Calculated properties

Task: estimate the r²SCAN+rVV10 with HSE06 band edges result for NiAl(110) on BeAl2O4(100) (olivine structure).
Answer: electron injection barrier 4.79 eV

Task: estimate the r²SCAN with HSE06 band edges result for the ScSi/ZnTe(001) metal-semiconductor junction (remark: this method failed a lab check: a barrier's change between two contacts on one III–V crystal; this method failed a lab check: a barrier's change between two nitrides or other such compounds on Si or Ge).
Answer: electron injection barrier 0.95 eV and hole injection barrier 1.01 eV

Q: What does r²SCAN+rVV10 with HSE06 band edges give for a V6C5(0001) contact on WS2(0001) (remark: this method failed a lab check: a barrier's change between two metals on one substrate)?
A: The electron injection barrier is 0.57 eV and the hole injection barrier is 0.93 eV.

Q: What does r²SCAN with HSE06 band edges give for the LaB6/InGaAs2(110) metal-semiconductor junction (remark: this method failed its lab check)?
A: The electron injection barrier is 0.18 eV and the hole injection barrier is 0.34 eV.